Computed values

crystal; symmetry; case; expt.; theory; remark; result
AlInO3 (0 0 1) surface; No. 12; film 17.6 angstroms in thickness; -; PBE+D3(BJ); -; IP 6.28 eV
γ-gallium selenide; No. 160; 2D form, thickness 1 layer; -; PBE+D3(BJ); -; cleavage energy 0.30 J m-2
Si3C; No. 31; boron-for-carbon substitution, 1 in every 8 substituted; -; GGA-PBEsol; -; "lattice constant a 3.337 Å; b 5.801 Å; unit-cell parameter c 6.099 Å; average distance from the impurity site to the 4 nearest atoms 2.002 Å; relative change in volume per atom 0.779 %"
AlSc3N4 (0 1 0) surface; No. 11; film 4.6 angstroms in thickness; -; SCAN; -; IP 3.65 eV
Bi2OS2; -; neutral oxygen vacancy in a sheet, 20-atom simulation cell; -; r²SCAN; -; EA 4.09 eV
W4S3Se4Te; No. 8; -; -; LDA; -; heat of formation -0.65 eV/atom
Ga4CaBaP4 (11-20) surface; No. 164; film 3.9 angstroms in thickness; -; r²SCAN; doubtful: it includes the strain energy of another functional's geometry; E_surf 0.57 J m-2
BiInSe3; R3m; sheet, 1 layer; -; PBE+D3(BJ); -; heat of formation -0.38 eV/atom
Sn2Si3GeN8; No. 6; neutral nitrogen vacancy (site 3 of 8), 28-atom simulation cell; -; r²SCAN+D3(BJ)-ATM; doubtful; "total spin moment m_s of the cell 0.500 μ_B; largest single-site spin moment (m_max) 0.057 μ_B"
Zn3CdO4; No. 156; neutral cadmium vacancy (site 2 of 2), 48-atom simulation cell; -; r²SCAN; -; "average outward displacement of the defect's nearest neighbors 0.029 Å; largest host-atom relaxation distance 0.194 Å"
ScSbSe2Te; No. 160; 2D form, thickness 1 layer; -; LDA; -; heat of formation -0.88 eV/atom
rock salt yttrium phosphide; -; -; -; WC; -; bulk modulus 92 GPa
AlCrNbC; No. 186; germanium-for-carbon substitution, 1 in every 8 substituted; -; GGA-PBE; -; density of states within about 0.4 eV of the Fermi energy 0.620 states/eV per atom
GaIn5Pt3 (1 0 0) surface; No. 119; film 4.5 angstroms in thickness; -; AM05; -; density of states within about 0.2 eV of the Fermi energy 0.653 states/eV per atom
antifluorite diberyllium boride (1 1 1) surface; No. 225; film 15.8 angstroms in thickness; -; PET-OMat-S (machine-learned potential); -; E_surf 1.47 J m-2
GdPt3; Pm-3m; (111) surface, 7.1 Å film; -; GGA-PBEsol; -; "density of states within about 0.2 eV of the Fermi energy 0.912 states/eV per atom; spin polarisation of the electronic states near the Fermi level 1.03 %; largest single-site spin moment (m_max) 6.933 μ_B"
PtSn2S3Se3; No. 8; 2D form, N = 2 layers; -; r²SCAN+rVV10; -; cleavage energy 0.30 J m-2
NbMoCN; P3m1; (11-20) surface, 4.4 Å film; -; r²SCAN; -; vacuum work function 3.95 eV
aluminum arsenide (AlAs); -; (110)-oriented film, around 10 Å in thickness; -; rSCAN; -; IP 5.66 eV
InKS2 (11-20) surface; No. 166; film 5.8 angstroms in thickness; -; GGA-PBEsol; -; IP 4.58 eV
Si2SnGe; No. 25; -; -; GFN1-xTB (tight binding); -; "G_VRH 28.88 GPa; Hill-averaged Young's modulus 77.00 GPa; SiGe–SiSn mixing energy (Pmma endmembers as reference) -97.42 meV per atom"
ZrHfBa2O6; No. 123; scandium-for-hafnium substitution, 1 in every 4 substituted; -; r²SCAN; -; "lattice constant a 4.194 Å; unit-cell parameter c 8.385 Å; average distance from the impurity site to the 6 nearest atoms 2.118 Å; relative change in volume per atom 0.174 %"
HgCdSe2; No. 156; zinc-for-cadmium substitution (site 2 of 2), 1 in every 8 substituted; -; GGA-PBEsol; -; "lattice constant a 4.305 Å; unit-cell parameter c 14.06 Å; average distance from the impurity site to the 4 nearest atoms 2.484 Å; relative change in volume per atom -1.440 %"
rutile titanium dioxide; -; neutral interstitial oxygen, 24-atom simulation cell; undoped TiO2 (rutile, P42/mnm): band gap 3.06 eV; rSCAN; -; "calculated max. energy gap near E_F 2.422 eV; calculated occupied-unoccupied gap 2.422 eV"